alpha-quartz SiO₂, Asᵢ defect, at the energy minimum of the migration path by r²SCAN (remark: a rival form or path lies close; depends on the cell's size; not checked against measurements) → relaxation volume at charge -1, Fermi level at the top of the valence band 41.0 Å^3, relaxation volume at charge -1, Fermi level at the bottom of the conduction band 26.1 Å^3
Zn/Nb co-doped rocksalt GaN with 25% Zn and 12.5% Nb on the cation sites, stress-free, Ga₃₀Zn₁₂Nb₆N₄₈ SQS supercell, one configuration by LDA (remark: the same calculation in r2SCAN+rVV10 missed its lab check) → E − Ewz 568.0 meV per formula unit
gaseous Hf(CH2Ph)Cl3, name: (benzyl)trichlorohafnium by binary-encounter-Bethe (BEB) theory on Hartree-Fock orbitals with an ωB97M-V threshold (remark: not checked against measurements; Hartree-Fock's electronic state may differ from DFT's) → Maxwellian electron-impact ionization rate coefficient at Te = 2 eV 6.6e-16 m³/s, Maxwellian electron-impact ionization rate coefficient at Te = 3 eV 5.3e-15 m³/s, Maxwellian electron-impact ionization rate coefficient at Te = 5 eV 3.5e-14 m³/s, Maxwellian electron-impact ionization rate coefficient at Te = 10 eV 1.8e-13 m³/s
the (31-43) twin boundary in hcp Ru by r²SCAN → minimum Ru-Ru distance 2.29 Å
the aqueous cleavage of the Ge-O bond of Ge(OH)2F-OSiH3 (a cluster model of SiGe's oxide) by HF, 3 further explicit waters, etchant at 1 mol/L, associative path by ωB97M-V/C-PCM//B3LYP-D4 (remark: this method missed its lab check) → G_rel of the reactant complex (RC) at 25 °C, with the infinitely separated reactants set to zero 30.1 kJ/mol, free energy of TS1 (Ge–F formation with H transfer) relative to the isolated reactants at 25 °C 26.3 kJ/mol, Gibbs free energy of the first intermediate (adduct) relative to the separated reactants at 25 °C 4.8 kJ/mol, ΔG(separated reactants → TS2) for Ge–O bond formation with transfer of H at 25 °C 17.2 kJ/mol, Gibbs free energy of the second intermediate (adduct) relative to the separated reactants at 25 °C 1.6 kJ/mol, relative Gibbs energy of intermediate 3 (adduct, 25 °C, separated reactants = 0) 33.6 kJ/mol
freestanding Hf₀.₅Zr₀.₅O₂ membrane with (110) faces and 8 cation layers, derived from the polar oIII polymorph (Pca2_1), (1×2) surface cell, no adsorbates, polar axis along [001], Hf and Zr on alternating planes by r2SCAN+rVV10 (remark: not checked against measurements) → surface formation energy (mean of both faces) 2.0 J/m2, relative energy ΔE referenced to monoclinic P21/c bulk 602.9 meV per cation, energy of the parent bulk crystal relative to the bulk monoclinic (P21/c) phase 39.3 meV per cation, abs(E_vac(top face) − E_vac(bottom face)) 0.00 eV
CaCu5-type LaCu₅ by r2SCAN + Boltzmann transport (remark: this method missed its lab check; the phonons aren't converged) → a-axis electron mean free path at 295 K, ρλ/ρph 4.13 nm, electron mean free path λ along c at 295 K, from the ρλ product and the phonon-limited resistivity 4.43 nm, current-weighted electron mean free path along the a axis at 295 K 5.02 nm, λe along c (current-weighted, T = 295 K) 4.95 nm
amorphous InGaZnO4 of low density (5.24 g/cm³), O atom (neighbours Ga at 1.85 Å (which has 4 O), Zn at 1.91 Å (3 O), Zn at 2.06 Å (4 O), Zn at 2.08 Å (3 O); 3.04 Å from the defect) at an O vacancy (charge 0; the missing O was bonded to 1 Ga and 3 Zn; nearest metals Ga at 1.6 Å, Zn at 1.7 Å, Zn at 2.5 Å, Zn at 2.6 Å and Zn at 3.7 Å) by r2SCAN ΔSCF (remark: not checked against measurements; a learned potential made the glass) → ΔBE(O 1s) relative to the O mean in the defect-free film 0.59 eV
HF-mediated Si–N bond breaking with H₃O⁺ participation in the Si(NHSiH₃)F₂-NHSiH₃ cluster model of SiN_x in aqueous media, 1 M pre-complexed etchant, +3 explicit H2O, associative route by r2SCAN-D4/SMD//B3LYP-D4 (remark: this method missed its lab check; in ωB97M-V/SMD it lies below a neighboring minimum, so is no barrier from that side) → G_rel of the 2nd TS (H transfer, 25 °C, reference: reactants at infinite separation) 20.5 kJ/mol, free energy ΔG at 25 °C of transition state 4 (formation of the Si-O bond) relative to the free reactants -11.1 kJ/mol
CH₃C(CH)NCHCHN(ads) → CH₃C(C)NCHCHN(ads) + H(ads) on NiAl(110) with mixed Al/Ni termination by rev-vdW-DF2 → d(C–H) at the transition state for the bond being cleaved 1.71 Å, magnitude of the TS imaginary frequency with the slab atoms held fixed 713 1/cm, net adsorbate charge at the transition state from Bader analysis -2.69 e, ΔZPE‡ (forward) -0.14 eV
amorphous Si3N4 with 4.3 NH2 and 4.3 NH per nm², O atom (in C4H8O; bonded to C, and to Si of the surface) of reacted butanal (inserted into a surface Si-N bond), coverage 0.86 per nm² by PBEsol ΔSCF on r2SCAN+rVV10 geometries (remark: its lab check passed, but had no case like this; one small patch, and a learned potential made the glass; the surface is metastable, as it has a lower form; other products may be lower) → BE(O 1s) relative to E_vac of the surface prior to adsorption (single-line experimental calibration) 535.40 eV
the gas-phase dissociation triazole → C2H2N3 (SMILES C1=NC=N[N]1) + H, parent molecule: 1,2,4-triazole by r2SCAN-D4//ωB97X-D3(BJ) (remark: not checked against measurements) → bond strength (BDE, 0 K) 4.55 eV
Rh (fcc) sigma-7 (321)[1̄11] symmetric tilt grain boundary with C solute, A = 0.81 nm² per solute by r²SCAN (remark: this method missed its lab check) → impurity segregation energy at the preferred site with respect to an interstitial position in bulk Rh (negative = exothermic) -0.45 eV
gas-phase Fe(CO)₃(NH₃) fragmentation yielding Fe(CO)₂(NH₃) and CO by r2SCAN-D4//ωB97X-D3(BJ) (remark: not checked against measurements) → bond strength (BDE, 0 K) 1.83 eV
initially bare wurtzite ZnO(10-10), after replacing 4.5 O per nm² by 2 Cl each, 1.34 nm² cell by r2SCAN+rVV10 (remark: a rebuilt layer, which a real surface needn't reach) → change in vacuum level on surface modification, aligned to the potential in the slab interior 0.69 eV
monoclinic HfO2 (P21/c), interstitial Li, net spin 1 μB at charge 0 and 0 μB at charge -1 by r²SCAN (remark: one charge is never the lowest (negative U); one charge would lose its carrier to a band; such values missed their lab check) → structural relaxation energy of the q = 0 state from the atomic positions of the q = -1 state 0.74 eV, Huang–Rhys factor on the q = 0 potential energy surface, starting from the q = -1 structure 21, effective phonon frequency ħΩ for charge state 0 in the 0/-1 configuration coordinate diagram 25 meV, effective phonon frequency ħΩ for charge state -1 in the 0/-1 configuration coordinate diagram 24 meV
corundum-type Ga₂O₃, P_Ga defect, q = +2, defect density 1×10²⁰ cm⁻³, without phonon-carrier scattering, orientational average by HSE06 (partly with r2SCAN force constants) + T-matrix and Boltzmann transport (remark: the same calculation in r2SCAN missed its lab check on dopants that give free carriers; the defect's scattering is probably a little low) → drop in κ_lat at room temperature 8.5 %, additional thermal resistivity at room temperature 6.4 m K/kW
clean monoclinic WO₃(001), ordered monolayer of the alcohol C10H5F17O (R-OH → RO* + H*, R = 1H,1H,2H,2H-perfluorodecyl, H* on a surface anion), packing density 3.69 molecules/nm², 2 per supercell by r2SCAN+rVV10 on rev-vdW-DF2 geometries (remark: not checked against measurements; protons moved, so the layer isn't quite the equation's product) → per-molecule reaction energy ΔEr (from the uncoated surface and gaseous reactant, ΔEr < 0 favorable) -2.09 eV
amorphous In-Ga-Zn oxide (In:Ga:Zn = 2:2:1), In atom (bonded to 6 O at 2.06 to 2.60 Å), defect-free, quenched sample 7 by r2SCAN with semicore states (remark: such values missed their lab check, which had only other elements; a learned potential made the glass) → ¹¹⁵In NMR quadrupolar coupling parameter C_Q 258 MHz
CaSi₂ (I4₁/amd), r2SCAN-relaxed structure by r²SCAN → average carrier speed at the Fermi level 7.59 ×10⁵ m/s
cubic BAs, H_As defect, charge q = 0, with off-site relaxation of H, n_def = 1×10²⁰ cm⁻³, T = 300 K, relaxation-time approx. by r2SCAN + T-matrix and Boltzmann transport (remark: this method missed its lab check) → phonon frequency at 50% cumulative lattice thermal conductivity 1.8 THz, phonon mean free path ℓ at which the normalised accumulated κ is 50% 570 nm
non-crystalline Ga-Zn oxide of metal composition Ga:Zn = 5:1, O vacancy holding one H (charge 0; as H on metal; the missing O was bonded to 3 Ga; nearest metals Ga at 1.3 Å, Ga at 1.7 Å, Ga at 2.8 Å, Ga at 3.3 Å and Ga at 3.5 Å) by HSE06 (remark: not checked against measurements; a learned potential made the glass) → energy of charge state q minus the mean energy of states q−1 and q+1 (q is never stable when positive) 0.99 eV
CoAl (Pm3̄m), substrate-free layer, 1 nm thick, parallel to the (110) plane, 5 monolayers, 300 K, transport along [11̄0] by GGA-PBEsol (remark: not checked against measurements) → width-normalized ballistic conductance at ΔEF = -0.2 eV 8.03 G₀/nm, width-normalized ballistic conductance at ΔEF = -0.1 eV 7.78 G₀/nm, width-normalized ballistic conductance at ΔEF = +0.1 eV 5.81 G₀/nm, width-normalized ballistic conductance at ΔEF = +0.2 eV 7.65 G₀/nm
SiC (P6₃mc), one P atom replacing one C atom at the (3,1)-type single Shockley SF on (0001), charge state +1 in 4H, measured from its bulk cubic site on whichever side of the polar fault is lower in energy, Zhdanov numbers listed towards the Si-terminated face by HSE06 on r2SCAN geometries (VASP) (remark: not checked against measurements; uncertain by about 0.005 eV from the potential step across the fault) → E_site at d = 0.9 Å from the fault center (cation-face side, cubic layer) 0.102 eV, site energy E_site in cubic (ABC) stacking at a distance of 1.6 Å from the central plane of the fault in the anion-face direction 0.010 eV
CsCl-type NiAl(110) / 4 atomic planes of W2N (fcc metal with ordered N in half of its octahedral holes)(001) / CsCl-type NiAl(110) junction, stacking sequence from the bottom, 3:2:3 surface-cell match, coherency strain at most 3.7%, relative azimuthal rotation of close-packed rows between neighbours 11° then 11° by GGA-PBEsol (remark: the same calculation in r2SCAN missed its lab check; an idealized interface) → work of adhesion of the top NiAl on W₂N 2.95 J/m2
decomposition of surface-bound SiClCH₃ to surface-bound SiCH₃ and chlorine adatom on Ir(111) by rev-vdW-DF2 → d(Si–Cl) at the transition state for the bond being cleaved 2.62 Å, magnitude of the TS imaginary frequency with the slab atoms held fixed 124 1/cm, net adsorbate charge at the transition state from Bader analysis 0.81 e, ΔZPE‡ (forward) -0.02 eV
Zr2Ir (I4/mcm), r2SCAN structure by LAK + Boltzmann transport with a constant mean free path (remark: not checked against measurements; the lattice has imaginary phonons at 295 K in one or more functionals) → orbital contribution to the transverse MR ratio (3-axis avg., B·λ = 100 T·nm) 1.8 %, orbital contribution to the transverse MR ratio (3-axis avg., B·λ = 1000 T·nm) 45 %, longitudinal orbital MR ratio [ρ(B) − ρ(0)]/ρ(0) at Bℓ = 100 T nm, three-axis mean 0.86 %, longitudinal orbital MR ratio [ρ(B) − ρ(0)]/ρ(0) at Bℓ = 1000 T nm, three-axis mean 14 %
gas-phase DI channel e⁻ + AlF₂Cl → 2e⁻ + AlFCl⁺ + F by B2GP-PLYP-D3(BJ)//ωB97X-D3(BJ) (remark: not checked against measurements) → minimum energy thermochemically required for the reaction at 0 K 14.77 eV
amorphous Ga-Zn oxide (Ga:Zn = 1:2), Zn atom (neighbours O at 1.92, 1.93 and 1.93 Å; nearest metal Zn at 2.91 Å; 2.05 Å from the defect) at an O vacancy (charge +1; the missing O was bonded to 4 Zn; nearest metals Zn at 1.8 Å, Zn at 2.0 Å, Zn at 2.1 Å, Ga at 2.9 Å and Zn at 3.0 Å) by HSE06 on r2SCAN geometries (remark: not checked against measurements; a learned potential made the glass; the isotropic part lacks core polarization; this form is never the stable one in HSE06) → a_iso(⁶⁷Zn) 56.6 MHz, ⁶⁷Zn hyperfine tensor eigenvalue closest to zero 52.8 MHz, intermediate-magnitude ⁶⁷Zn A-tensor principal component 53.4 MHz, largest-magnitude principal value of the ⁶⁷Zn hyperfine tensor 63.6 MHz
perovskite-type SrHfO₃, (001) epitaxial film at a biaxial misfit strain of -2%, P21/m phase, pseudocubic axes chosen so that a ≤ b by r2SCAN+rVV10 (remark: not checked against measurements) → a 3.994 Å, lattice parameter b 3.994 Å, lattice parameter c 4.142 Å, cell volume divided by the number of formula units 66.07 Å^3, average bond angle at the anions bridging octahedra 156.9 degrees
formation of neutral [Co(C₂O₄)(H₂O)₄] plus H₂O and H⁺ from the [Co(C₂HO₄)(H₂O)₅]⁺ cation in water, ligand, in any protonation state: oxalate by ωB97M-V/SMD//B3LYP-D4 with 12 explicit outer waters (remark: this method missed its lab check; the method's mean absolute error on like measurements is 1.6 log units) → acid ionization constant (pK_a) at 25 °C -1.7, ΔG° of reaction at 25 °C -9.6 kJ/mol
zinc-blende AlAs (F-43m), N on As's site, neutral, 1e20 defects/cm³ by r2SCAN + T-matrix and Boltzmann transport (remark: this method missed its lab check) → drop in κ_lat at room temperature 53 %, additional thermal resistivity at room temperature 11 m K/kW